formula  system  method  remark  ¹⁷O quadrupole coupling constant (C_Q) [MHz]  asymmetry parameter of the nuclear quadrupole interaction
a-InGaZnO<sub>4</sub> obtained at a quenching rate of 3 K ps⁻¹  O atom (bonded to 2 In and 1 Zn; to 2 In, 1 Ga and 1 Zn without the defect; 1.54 Å from the defect) at interstitial H (charge -1; as a hydroxyl; nearest metals Ga at 2.4 Å, Ga at 2.4 Å, Zn at 2.5 Å, In at 3.1 Å and In at 3.2 Å)  r2SCAN  such values missed their lab check; a learned potential made the glass; metals trap two of the electrons, and in HSE06 such forms are almost never as stable as charge +1; includes a lasting rearrangement of the glass  -2.49  0.76